Simulation summary

[DFT-r2SCAN] ZrHf3Si4Se2S2 (I4mm): volume per atom = 17.8 Å3/atom
[DFT-PBE] Mg3SSeTe(11-20) surface (P3m1), 8.6 Å thick: IP = 5.71 eV
[DFT (LDA)] C49 TiSi2 (Cmcm) (remark: doubtful: it includes the strain energy of another functional's geometry): formation energy per atom = -0.63 eV per atom [experiment: TiSi2 (Fddd): formation enthalpy -42.9 kcal/mol (298 K)]
[DFT-PBE] Ir2SbAsS2(001) surface (P2_1), 5.9 Å thick: electron affinity = 4.44 eV
[HSE06@PBE] SnO (Pmn2_1), nanosheet, thickness of 3 layers: IP = 5.66 eV [experiment: SnO (P4/nmm): ionisation energy 4.65 eV (film, p-type, measured in air, photoelectron spectroscopy in air)]
[DFT-r2SCAN] SnHfSe4 (C2/m), nanosheet, 1-layer: electron affinity = 5.19 eV
[DFT-PBE] In4P2AsSb (R3m): formation energy per atom = -0.17 eV per atom
[HSE06@PBE] ordered Ga0.5Al0.5Sb (R3m): calculated direct band gap = 0.894 eV
[DFT-PBE] PtCoFe2(010) surface (Immm), 4.3 Å thick: magnetic moment = 2.08 μB per atom
[DFT-PBE] CaBGeP, (100) thin film, thickness: approx. 8 Å, indexing: ordered cell, substitution: Si for outermost Ge: workfunction = 3.73 eV
[DFT-r2SCAN] NaLiCl2 (P4/mmm): polycrystalline shear modulus in the Voigt-Reuss-Hill approximation = 20.55 GPa, isotropic Young's modulus in the Voigt–Reuss–Hill (VRH) scheme = 50.69 GPa, Poisson's ratio (Voigt–Reuss–Hill average) = 0.234, vL (polycrystal) = 5.266 km s⁻¹, speed of sound (shear waves, polycrystal) = 3.105 km s⁻¹, elastic-constant Debye temperature TD = 379.6 K
[PET-OMAD-S+D3(BJ) (machine-learned potential)] ordered Sb2S0.5Te2.5 (P-1): volume per atom = 28.4 Å3/atom
[DFT-PBEsol] ordered Ga0.4Al0.6Sb(100) surface (C2), 14.6 Å thick: IP = 4.57 eV
[DFT-PBEsol] Ba2ZrHfO6 (P4/mmm), neutral Ba vacancy, 30-atom cell, from the pure elements: formation enthalpy = 8.73 eV
[PBEsol+D3(BJ)] phenacite-type Ge3N4, N-site C (C_{N}) (site 1 of 2), with 12.5% carbon: total spin moment per cell = 1 μ_B, highest spin moment of any atom = 0.369 μ_B
[DFT-r2SCAN] Hf2CN (Pm), Hf-site vanadium (site 1 of 6), with 8.33% vanadium: a-axis length = 5.573 Å, lattice parameter b = 3.225 Å, lattice parameter c = 7.868 Å, average distance from the dopant site to its 6 nearest neighbors = 2.281 Å, lattice volume change on a per-atom basis = -1.653 %
[DFT-PBE] FeGeNi4O8 (F-43m) (remark: not the ground state; doubtful): formation energy per atom = -0.98 eV per atom
[DFT-r2SCAN] ordered Cs0.5K0.5F(110) surface (P4/mmm), 5.7 Å thick: electron affinity = 0.36 eV
[PBE+D3(BJ)] ZrHfSe2Te2 (P3m1), neutral Li interstitial (Li_{i}), periodic cell with 24 atoms: near-Fermi-level density of states (DOS, window half-width ≈ 0.4 eV) = 0.275 states/eV per atom
[DFT-PBE] Nb2ZrHfO8 (I-42m) (remark: doubtful): near-Fermi-level density of states (DOS, window half-width ≈ 0.4 eV) = 0.512 states/eV per atom
[SCAN] L12-ordered Pd3Co, neutral antisite Pd on the Co sublattice (Pd_{Co}), in the cobalt-rich limit, using a cell of 32 atoms (remark: doubtful: it includes the strain energy of another functional's geometry): formation enthalpy = -2.92 eV
[DFT-PBEsol] WTeO6(10-10) surface (R-3), 5.9 Å thick: calculated direct band gap = 1.999 eV
[MACE-MPA-0 (machine-learned potential)] 4H-Ag (P63/mmc), (10-10) surface, 7.4 Å film: E_surf = 0.73 J/m^2 [experiment: Ag (Fm-3m): mean surface energy 1.14 J/m²]
[SevenNet-l3i5+D3(BJ) (machine-learned potential)] GaIn3Se3S (Pm) (remark: without LO-TO splitting): highest optical phonon frequency at Γ = 281 cm⁻¹